DFT results

[HSE06 hybrid DFT] tetragonal Ta3Nb4Rh(110) (P4/mmm), 4.6 Å film (remark: doubtful): density of states within about 0.2 eV of the Fermi level = 1.004 states/eV per atom
[HSE06 hybrid DFT] cadmium bromide, Zn replacing Cd (Zn_Cd) in a sheet, 1 in 12: electron affinity = 3.54 eV
[SevenNet-0 (machine-learned potential)] FeSi-type chromium monogermanide(001), 9.4 Å film: surface energy = 1.11 J/m2
[r2SCAN meta-GGA] tetragonal Rh4Ni(101) (I4/m), 9.4 Å film: surface energy = 2.70 J/m2
[r2SCAN meta-GGA] HfPtNiZn (F-43m): density of states within about 0.4 eV of the Fermi level = 0.556 states/eV per atom
[DFT (PBEsol)] MgGa2Te4 (I-42m): computed smallest direct gap = 0.519 eV
[HSE12s] MgY3Ir3Zn2 (Amm2), (010) surface, 12.2 Å film (remark: doubtful: it includes the strain energy of another functional's geometry): surface energy = 1.41 J/m2
[PBEsol+SOC] UPt (R-3m), (11-20) surface, 8.5 Å film (remark: doubtful): density of states within about 0.2 eV of the Fermi level = 2.513 states/eV per atom, largest spin moment on one atom = 1.468 μB, largest orbital moment on one atom, in size = 1.200 μB
[HISS+SOC] monoclinic Ag2CdSiSeTe3(010) (Cm), 8.8 Å film: computed smallest direct gap = 1.830 eV
[DFT (PBEsol)] orthorhombic PdGa3 (Cmcm): density of states within about 0.2 eV of the Fermi level = 0.247 states/eV per atom
[r2SCAN meta-GGA] tetragonal Pb4CdS5(100) (I4/m), 9.2 Å film: computed band gap = 1.40 eV
[r2SCAN+rVV10] monoclinic PbMn2Br6 (C2/m), ultrathin sheet, 1 layer: largest spin moment on one atom = 4.518 μB
[GAM] tetragonal Nb5Pd4Au (P4/mmm): density of states within about 0.2 eV of the Fermi level = 0.817 states/eV per atom
[r2SCAN meta-GGA] orthorhombic ordered Cd0.5Zn0.5S(110) (Pmc21), 10.2 Å film: electron affinity = 3.94 eV
[r2SCAN meta-GGA] tetragonal ordered Ag2Te0.5S2.5 (I4/m): density = 6.155 g/cm³, mean distance to the nearest neighbour = 2.618 Å, lattice constant a = 8.570 Å, lattice constant c = 5.285 Å, mean distance from S to its 6 nearest neighbours = 2.690 Å
[DFT-LDA] Nb2WMo (Fm-3m), (110) surface, 9.0 Å film (remark: doubtful: it includes the strain energy of another functional's geometry): surface energy = 3.14 J/m2
[r2SCAN+rVV10] TiV2Si6 (C222), Nb substituting for V, 1 in 8 (remark: doubtful: it includes the strain energy of another functional's geometry): substitution energy = -0.09 eV
[HISS+SOC] monoclinic GaAl2Sb3(010) (Cc), 19.5 Å film: computed smallest direct gap = 1.506 eV
[EAM (force field)] Fe4Pt3Pd2 (C2/m): shear modulus (Hill average) = 59.34 GPa, Young's modulus (Hill average) = 163.1 GPa, Poisson's ratio (Hill average) = 0.374, longitudinal speed of sound in a polycrystal = 4.532 km/s, transverse speed of sound in a polycrystal = 2.033 km/s, elastic Debye temperature = 289.4 K
[r2SCAN+D3(BJ)] tetragonal Ba5O4(101) (I4/m), 9.3 Å film: electron affinity = 2.39 eV
[vdW-DF3-opt2] monoclinic ordered Hg0.5Zn0.5S0.75Se0.25 (Pm): computed gap between filled and empty levels = 0.104 eV
[HSE06 hybrid DFT] monoclinic Cu2HgGeS3Te (Cm): shortest distance between two atoms = 2.253 Å
[optB86b-vdW] monoclinic Sr7In3O2 (P2/m), neutral In vacancy (V_In) (next to 12 Sr), 24-atom cell, from the pure elements (remark: doubtful: it includes the strain energy of another functional's geometry): formation energy = 2.50 eV
[HSE03] orthorhombic TaWSe3Te (Imm2): density of states within about 0.4 eV of the Fermi level = 0.378 states/eV per atom
[WC] orthorhombic Al3PAs2(010) (Imm2), 6.0 Å film: ionization potential = 5.43 eV
[PET-OMat-S (machine-learned potential)] SrMg5In6 (Cmmm) (remark: doubtful: it relaxed to a cell whose proportions differ from the given one's by over 8%): lowest optical phonon at the zone centre (negative if imaginary) = 44.94 cm⁻¹
[HSE06 hybrid DFT] monoclinic Sr3Al2P4 (C2/c), Ti replacing Al (Ti_Al), 25% Ti: computed gap between filled and empty levels = 1.003 eV, net spin moment of the cell = 1 μB, largest spin moment on one atom = 0.762 μB
[DFT (PBEsol)] trigonal InCdGaF6 (P312), neutral F vacancy (V_F), 27-atom cell, from the pure elements (remark: doubtful): formation energy = 4.80 eV
[r2SCAN meta-GGA] tetragonal Rh3Pd(110) (P4/mmm), 5.7 Å film: computed band gap = 0.00 eV
[r2SCAN meta-GGA] monoclinic AgCuSnTe3 (P21/m), neutral Te-on-Sn antisite (Te_Sn), 24-atom cell: density of states within about 0.4 eV of the Fermi level = 0.475 states/eV per atom
[HSE06 hybrid DFT] TiSiO4 (F-43m): lattice constant a = 7.869 Å
[r2SCAN meta-GGA] CaLa5Au6 (Immm), (100) surface, 7.9 Å film: surface energy = 0.79 J/m2